Crystal; Case; Method; Remark; Result
α-cristobalite SiO2(101) surface with 4.9 NH2 groups per nm²; reaction N-H* + MoOCl4 → N-MoOCl3* + HCl, in-plane cell area 1.63 nm²; rev-vdW-DF2//r2SCAN+rVV10; "not checked against measurements; the adsorbed by-product has given its proton to another atom; the slab has a lower form; the surface is metastable, as it has a lower form"; "reaction energy from the separated reactants to the adsorbed products -1.15 eV; by-product desorption energy 0.92 eV"
amorphous HfO2 with 6.7 OH/nm²; "reaction C8H11O2Si* + H2O → C8H12O3Si + H* at a full inhibitor layer of trimethoxy(phenyl)silane (bound by SiPh(OMe)3 + H* → SiC8H11O2* + CH4O; 2.5 per nm²), in-plane cell area 1.19 nm²"; rev-vdW-DF2//r2SCAN+rVV10; "r2SCAN+rVV10 missed its lab check on layers' densities and losses; one patch of a glass that a learned potential made"; "reaction energy from the separated reactants to the adsorbed products 0.18 eV; energy of the separated products relative to the separated reactants 1.12 eV; by-product desorption energy 0.94 eV"
W(110), with half a layer of O in threefold hollows (2×1); "reaction Ru(EtCp)2 → C14H17Ru* + H* (by C-H scission, on the surface's metal atoms; Ru(EtCp)2 = bis(ethylcyclopentadienyl)ruthenium) at a full inhibitor layer of aniline (bound by aniline → C6H6N* + ½ H2; 3.5 per nm²), 1.70 nm² cell"; r2SCAN+rVV10; "not checked against measurements; the inhibitors move aside, over an unknown barrier"; reaction energy from the separated reactants to the adsorbed products 1.62 eV
bare copper(111); "reaction Ru(EtCp)2 → C14H17Ru* + H* (by C-H scission; Ru(EtCp)2 = bis(ethylcyclopentadienyl)ruthenium) at a full inhibitor layer of butyl(dimethylamino)dimethylsilane (bound by SiMe2(nBu)(NMe2) → SiC8H20N* + ½ H2; 1.3 per nm²), less one molecule per cell,, in-plane cell area 1.48 nm²"; rev-vdW-DF2//r2SCAN+rVV10; "not checked against measurements; the inhibitors move aside, over an unknown barrier"; reaction energy from the separated reactants to the adsorbed products 0.31 eV
TiN (100), bare; "reaction C4H3S* + H2 → thiophene + H* at a full inhibitor layer of thiophene (bound by thiophene → C4H3S* + ½ H2; 3.9 per nm²), in-plane cell area 1.78 nm²"; RPBE//r2SCAN+rVV10; "r2SCAN+rVV10 missed its lab check on layers' densities and losses; other bonds change too"; "energy of the separated products relative to the separated reactants -0.54 eV; by-product desorption energy -1.05 eV"
bare molybdenum(110); "reaction C3H10NSi* → CH3* + C2H7NSi* at a full inhibitor layer of hexamethyldisilazane (bound by SiMe3(NHSiMe3) → SiC3H10N* + SiC3H9*; 1.3 per nm²), in-plane cell area 1.54 nm²"; RPBE//r2SCAN+rVV10; "r2SCAN+rVV10 missed its lab check on layers' densities and losses; the products may lie far above their lowest places"; energy change of reaction, with the products still adsorbed 0.03 eV
ZnO(0001) (wurtzite, hydroxylated, bridging OH 5.6/nm²); reaction HfCp(NMe2)3 → Hf(C5H5)(NMe2)2* + NMe2* (HfCp(NMe2)3 = (cyclopentadienyl)tris(dimethylamido)hafnium), in-plane cell area 1.08 nm²; rev-vdW-DF2//r2SCAN+rVV10; "not checked against measurements; the polar slab has an unscreened field"; reaction energy with the products still adsorbed and the surface annealed, referenced to the separated reactants -1.97 eV
amorphous MoO3 with 4.1 OH per nm² (a model of molybdenum's native oxide), carrying the product of Ru(dmbd)(CO)3 → Ru(dmbd)(CO)2* + CO; reaction Ru(dmbd)(CO)2* + H2 → RuH(dmbd)(CO)2* + H* (with that H on an atom that held the fragment), in-plane cell area 1.46 nm²; HSE06-D3(BJ)//r2SCAN+rVV10; "not checked against measurements; a structure isn't fully relaxed; its electronic state is in doubt; one patch of a glass that a learned potential made; the precursor's own reaction is doubtful; the reference surface relaxed to a lower form"; reaction energy from the separated reactants to the adsorbed products -1.03 eV